Simulation summary

cubic ordered Sc<sub>0.75</sub>Al<sub>0.25</sub>N (Pm-3m), pressure: 20 GPa / HSE06 / calculated band gap: 1.27 eV
monoclinic Sr<sub>2</sub>SnPbSi (Pm) / optB88-vdW / near-Fermi-level density of states (DOS, window half-width ≈ 0.2 eV): 0.447 states/eV per atom
trigonal tellurium (P3<sub>1</sub>21), under uniaxial strain of -1% in the [0001] direction / PBEsol (remark: doubtful: it relaxed to a cell whose proportions differ from the given one's by over 8%) / frequency of the lowest Γ-point optical mode (negative values denote imaginary frequencies): 82.37 cm-1
CaIr2SiGe (I4mm), -1% biaxial strain in the (100) plane / PBEsol / atomic volume: 16.8 Å3/atom
rhombohedral In<sub>2</sub>Al<sub>5</sub>As<sub>6</sub>Sb (R3m), under biaxial strain of -2.25% in the (0001) plane / WC / calculated band gap: 0.00 eV
orthorhombic TaMo<sub>2</sub>WN<sub>4</sub> (Amm2) / HSE06 / E<sub>form</sub>: -0.48 eV atom⁻¹
trigonal ordered In<sub>0.25</sub>Al<sub>0.75</sub>P (P3m1) / LDA / E<sub>form</sub>: -0.51 eV atom⁻¹
rhombohedral Sb<sub>2</sub>S<sub>2</sub>Se (R-3m), pressure: 3 GPa / rev-vdW-DF2 / atomic volume: 23.6 Å3/atom
tetragonal BaMgAu<sub>2</sub>Sn (I-4m2) / TPSS / near-Fermi-level density of states (DOS, window half-width ≈ 0.2 eV): 0.526 states/eV per atom
rhombohedral ordered Cd<sub>0.2</sub>Hg<sub>0.8</sub>S<sub>0.8</sub>Se<sub>0.2</sub> (R3m) / Stillinger-Weber (force field) / frequency of the lowest Γ-point optical mode (negative values denote imaginary frequencies): 32.07 cm-1
orthorhombic Sr<sub>2</sub>PtO<sub>4</sub> (Cmmm) / PBEsol / effective mass of electrons: 1.57 m_0
rhombohedral In<sub>2</sub>C<sub>3</sub>N<sub>6</sub> (R-3c) / PET-MAD-S 1.6 (machine-learned potential) / E<sub>form</sub>: -0.10 eV atom⁻¹
orthorhombic YCoAl<sub>2</sub> (Cmcm) / PBEsol+SOC / near-Fermi-level density of states (DOS, window half-width ≈ 0.2 eV): 0.779 states/eV per atom
orthorhombic FeCoPt<sub>2</sub>Ni<sub>4</sub> (C222) / HISS / atomic volume: 13.1 Å3/atom
hexagonal CaPdGe (P6<sub>3</sub>/mmc) / MACE-MPA-0 (machine-learned potential) (remark: without LO-TO splitting) / highest optical phonon frequency at Γ: 185 cm-1
monoclinic SbGaSe<sub>2</sub>Te (Cm) / r2SCAN+D3(BJ) / frequency of the lowest Γ-point optical mode (negative values denote imaginary frequencies): 18.97 cm-1